Calculated properties

Crystal, System, Functional, Remark, Result
reaction Ir(CH2CHCHCH2)(Cp)* + O* → Ir(CH2CHCHCH2)* + cyclo[CH(O)CHCHCHCH]* on Ir(211), -, RPBE//rev-vdW-DF2, "the path may rise further; a lower minimum lies just before the saddle; only an estimate, as no saddle converged", activation barrier with respect to the separately adsorbed reactants 2.29 eV
reaction Al(C2H5)* + H* → Al* + C2H6* on Al/Cu-terminated θ-CuAl2(101), -, RPBE//rev-vdW-DF2, -, activation barrier with respect to the separately adsorbed reactants 1.56 eV
the reaction Ru(Me-amd)2(CO)2* + O* → Ru(CH3NC(CH3)NCH2)(Me-amd)(CO)2* + OH* on Ru(0001), "Me-amd: N,N'-dimethylacetamidinate", RPBE//rev-vdW-DF2, "the barrier may be far too high, as the path may not begin at the reactant's lowest pose", activation barrier with respect to the separately adsorbed reactants 1.39 eV
the reaction HCOOH* + Cl* → HCOO* + HCl* on Rh(211) precovered with 5.6 Cl per nm², 1.07 nm² cell, optB88-vdW//rev-vdW-DF2, the same calculation in rev-vdW-DF2 missed its lab check on clean surfaces' barriers; the saddle has no imaginary mode on a rigid slab, "activation barrier with respect to the separately adsorbed reactants 0.45 eV; reverse barrier height, Eb,rev, from products at infinite separation on the surface 0.08 eV; ΔEa,app (covered − clean), with gas-phase reference states 0.96 eV"
MoO₂I₂* + H* → MoO₂I* + HI* on Mo(110) predosed to 10.7 H per nm², simulation cell of 1.12 nm² in the surface plane, RPBE//rev-vdW-DF2, "it may split as it lands; the path's real top is probably higher; only an estimate, as no saddle converged", activation barrier with respect to the separately adsorbed reactants 2.46 eV
reaction Co(iPr-amd)* + H* → Co* + HiPr-amd* on Co/Si-terminated CoSi2(110), "HiPr-amd: N,N'-diisopropylacetamidine, iPr-amd: N,N'-diisopropylacetamidinate", rev-vdW-DF2, this method missed its lab check, activation barrier with respect to the separately adsorbed reactants 1.01 eV